Computed values

Calculations on wurtzite AlN with Zn on 8.33% of the cation sites and Hf on 8.33% of the cation sites ((0001) film at +1% biaxial strain, one quasi-random Al40Zn4Hf4N48 cell) with LDA (remark: the same calculation in r2SCAN+rVV10 missed its lab check) yield a thickness-mode electromechanical coupling coefficient kt² of 13.4 %.
Calculations on lanthanum-doped wurtzite Al<sub>0.75</sub>Sc<sub>0.25</sub>N (8.33% of cation sites) (zero external stress, random alloy modelled by one Al<sub>32</sub>Sc<sub>12</sub>La<sub>4</sub>N<sub>48</sub> SQS) with LDA (remark: the same calculation in r2SCAN+rVV10 missed its lab check) yield a thickness-mode electromechanical coupling coefficient kt² of 17.5 %.
Calculations on gadolinium-doped wurtzite AlN (8.33% of cation sites) ((0001)-oriented film at 0% biaxial strain, single Al<sub>44</sub>Gd<sub>4</sub>N<sub>48</sub> special quasirandom structure) with r²SCAN (remark: the same calculation in r2SCAN+rVV10 missed its lab check) yield a thickness-mode electromechanical coupling coefficient kt² of 7.4 %.
With LDA, we obtain for boron-doped wurtzite Al<sub>0.75</sub>Sc<sub>0.25</sub>N (8.33% of cation sites) ((0001)-oriented film at -3% biaxial strain, single Al<sub>32</sub>Sc<sub>12</sub>B<sub>4</sub>N<sub>48</sub> special quasirandom structure) (remark: the same calculation in r2SCAN+rVV10 missed its lab check) a thickness-mode electromechanical coupling coefficient kt² of 9.1 %.
Calculations on lithium- and boron-codoped wurtzite ZnO, with 4.17% and 4.17% of cation sites occupied, respectively (zero external stress, random alloy modelled by one Zn<sub>44</sub>Li<sub>2</sub>B<sub>2</sub>O<sub>48</sub> SQS) with PBEsol (remark: not checked against measurements) yield a thickness-mode electromechanical coupling coefficient kt² of 6.5 %.
With r²SCAN+rVV10, we obtain for wurtzite ZnO with Li on 4.17% of the cation sites and Al on 4.17% of the cation sites (stress-free, one quasi-random Zn44Li2Al2O48 cell) (remark: not checked against measurements) a thickness-mode electromechanical coupling coefficient kt² of 8.8 %.
With LDA, we obtain for lutetium-doped wurtzite Al<sub>0.75</sub>Sc<sub>0.25</sub>N (4.17% of cation sites) (zero external stress, random alloy modelled by one Al<sub>34</sub>Sc<sub>12</sub>Lu<sub>2</sub>N<sub>48</sub> SQS) (remark: the same calculation in r2SCAN+rVV10 missed its lab check) a thickness-mode electromechanical coupling coefficient kt² of 20.1 %.
Calculations on boron-doped wurtzite Al<sub>0.75</sub>Sc<sub>0.25</sub>N (12.5% of cation sites) (zero external stress, random alloy modelled by one Al<sub>30</sub>Sc<sub>12</sub>B<sub>6</sub>N<sub>48</sub> SQS) with LDA (remark: the same calculation in r2SCAN+rVV10 missed its lab check) yield a thickness-mode electromechanical coupling coefficient kt² of 26.4 %.
Calculations on indium- and yttrium-codoped wurtzite AlN, with 8.33% and 8.33% of cation sites occupied, respectively (zero external stress, random alloy modelled by one Al<sub>40</sub>In<sub>4</sub>Y<sub>4</sub>N<sub>48</sub> SQS) with r²SCAN (remark: the same calculation in r2SCAN+rVV10 missed its lab check) yield a thickness-mode electromechanical coupling coefficient kt² of 7.0 %.
Calculations on wurtzite Al0.67Sc0.33N with Lu on 16.7% of the cation sites (stress-free, one quasi-random Al24Sc16Lu8N48 cell) with HSE06 (remark: the same calculation in r2SCAN+rVV10 missed its lab check) yield a thickness-mode electromechanical coupling coefficient kt² of 31.4 %.
With r²SCAN, we obtain for wurtzite AlN with Mg on 16.7% of the cation sites and Ti on 16.7% of the cation sites ((0001) film at -2% biaxial strain, one quasi-random Al32Mg8Ti8N48 cell) (remark: the same calculation in r2SCAN+rVV10 missed its lab check) a thickness-mode electromechanical coupling coefficient kt² of 5.0 %.
Calculations on charge-compensated wurtzite Al<sub>0.75</sub>Sc<sub>0.25</sub>N with 2.08% of the cation sites and 2.08% of the N sites vacant (zero external stress, random alloy modelled by one Al<sub>35</sub>Sc<sub>12</sub>N<sub>47</sub> SQS) with r²SCAN (remark: the same calculation in r2SCAN+rVV10 missed its lab check) yield a thickness-mode electromechanical coupling coefficient kt² of 19.0 %.
With LDA, we obtain for indium-doped wurtzite AlN (8.33% of cation sites) ((0001)-oriented film at +3% biaxial strain, single Al<sub>44</sub>In<sub>4</sub>N<sub>48</sub> special quasirandom structure) (remark: the same calculation in r2SCAN+rVV10 missed its lab check) a thickness-mode electromechanical coupling coefficient kt² of 15.7 %.
With HSE06, we obtain for boron- and yttrium-codoped wurtzite AlN, with 4.17% and 4.17% of cation sites occupied, respectively (zero external stress, random alloy modelled by one Al<sub>44</sub>B<sub>2</sub>Y<sub>2</sub>N<sub>48</sub> SQS) (remark: the same calculation in r2SCAN+rVV10 missed its lab check) a thickness-mode electromechanical coupling coefficient kt² of 7.3 %.
Calculations on w-Al<sub>0.67</sub>Sc<sub>0.33</sub>N:(Ti,C) with Ti substituting 2.08% of cations and C substituting 2.08% of anions (zero external stress, random alloy modelled by one Al<sub>31</sub>Sc<sub>16</sub>TiCN<sub>47</sub> SQS) with PBEsol (remark: the same calculation in r2SCAN+rVV10 missed its lab check) yield a thickness-mode electromechanical coupling coefficient kt² of 25.7 %.
With LDA, we obtain for wurtzite Al0.75Sc0.25N with O on 6.25% of the anion sites and compensating vacancies on 2.08% of the cation sites ((0001) film at -3% biaxial strain, one quasi-random Al35Sc12N45O3 cell) (remark: the same calculation in r2SCAN+rVV10 missed its lab check) a thickness-mode electromechanical coupling coefficient kt² of 6.7 %.
With r²SCAN+rVV10, we obtain for magnesium- and zirconium-codoped wurtzite AlN, with 8.33% and 8.33% of cation sites occupied, respectively ((0001)-oriented film at -1% biaxial strain, single Al<sub>40</sub>Mg<sub>4</sub>Zr<sub>4</sub>N<sub>48</sub> special quasirandom structure) (remark: this method missed its lab check) a thickness-mode electromechanical coupling coefficient kt² of 8.3 %.
Calculations on lutetium-doped wurtzite GaN (8.33% of cation sites) (zero external stress, random alloy modelled by one Ga<sub>44</sub>Lu<sub>4</sub>N<sub>48</sub> SQS) with PBEsol (remark: not checked against measurements) yield a thickness-mode electromechanical coupling coefficient kt² of 2.8 %.
Calculations on wurtzite AlN with Li on 2.08% of the cation sites and Ti on 4.17% of the cation sites (stress-free, one quasi-random Al45Ti2LiN48 cell) with HSE06 (remark: the same calculation in r2SCAN+rVV10 missed its lab check) yield a thickness-mode electromechanical coupling coefficient kt² of 8.2 %.
Calculations on magnesium- and tantalum-codoped wurtzite AlN, with 25% and 12.5% of cation sites occupied, respectively ((0001)-oriented film at +2% biaxial strain, single Al<sub>30</sub>Mg<sub>12</sub>Ta<sub>6</sub>N<sub>48</sub> special quasirandom structure) with r²SCAN+rVV10 (remark: this method missed its lab check) yield a thickness-mode electromechanical coupling coefficient kt² of 29.7 %.
Calculations on lanthanum-doped wurtzite AlN (16.7% of cation sites) ((0001)-oriented film at -2% biaxial strain, single Al<sub>40</sub>La<sub>8</sub>N<sub>48</sub> special quasirandom structure) with r²SCAN (remark: the same calculation in r2SCAN+rVV10 missed its lab check) yield a thickness-mode electromechanical coupling coefficient kt² of 1.7 %.
With HSE06, we obtain for wurtzite Zn0.67Mg0.33O with Ca on 8.33% of the cation sites (stress-free, one quasi-random Zn28Mg16Ca4O48 cell) (remark: not checked against measurements) a thickness-mode electromechanical coupling coefficient kt² of 14.9 %.
With LDA, we obtain for gadolinium-doped wurtzite AlN (16.7% of cation sites) ((0001)-oriented film at +2% biaxial strain, single Al<sub>40</sub>Gd<sub>8</sub>N<sub>48</sub> special quasirandom structure) (remark: the same calculation in r2SCAN+rVV10 missed its lab check) a thickness-mode electromechanical coupling coefficient kt² of 14.6 %.
Calculations on scandium-doped wurtzite GaN (8.33% of cation sites) ((0001)-oriented film at +1% biaxial strain, single Ga<sub>44</sub>Sc<sub>4</sub>N<sub>48</sub> special quasirandom structure) with r²SCAN+rVV10 (remark: not checked against measurements) yield a thickness-mode electromechanical coupling coefficient kt² of 3.9 %.